Computed values

Formula & Space group & Method & CIE L* & a* coordinate in CIELAB color space & b* value & C*$_{ab}$ \\
\hline
Sc$_{2}$Pd$_{6}$Pt & Fmmm & r²SCAN & 80 & -2 & 2 & 3 \\